{"formula": "Sc2RuCo intermetallic", "sg": "P4/mmm, tetragonal", "case": "(110)-oriented surface, 6.6 Å thick film", "xc": "DFT (r2SCAN)", "E_surf [J m-2]": 2.1}
{"formula": "Sr3YPd8", "sg": "Cm", "case": "neutral Sr vacancy (next to 12 Pd, 3 Sr and 1 Y), 36-atom cell", "xc": "DFT (r2SCAN)", "mean outward displacement of first-shell atoms from the defect site [Å]": -0.090, "largest displacement of a host atom [Å]": 0.708}